Computed values

At the r2SCAN+rVV10 level, a gain peak (mostly the antisymmetric C-H stretch of CH3 bonded to Ga) in the infrared difference spectrum (after less before, reacting groups only, field normal to the surface, 20 cm-1 line width) of the step O-SiMe3* + GaMe3 → O-GaMe2* + SiMe4 (earlier: SiMe3(NMe2) binds at O-H and loses NMe2 as HNMe2) on hydroxylated (101) face of α-cristobalite SiO2 with 4.9 OH nm⁻² present as single silanols (simulation cell of 1.6 nm²) (remark: not checked against measurements; the product may have lower forms) shows an increase in infrared intensity per cell (equivalent single line of the same height) of 6.2 km/mol.